{"formula": "ε-Bi2O3", "sg": "Pccn", "case": "N on O's site, site 8e at 0.13 0.06 0.83", "xc": "r2SCAN with HSE06 band edges", "unpaired electrons (charge +3)": 2, "unpaired electrons (charge +2)": 1, "unpaired electrons (charge +1)": 0.00, "unpaired electrons (charge -1)": 0.00}